Within DFT-r2SCAN, potassium tetratitanate (#12) is found to have an electron effective mass along the b axis of 0.95 m_0.
AgBr8Fe2K (#147) was studied in r2SCAN+U+rVV10, where its electron eff. mass (ab plane) equals 15 m_0 and its me* along c equals 25 m_0.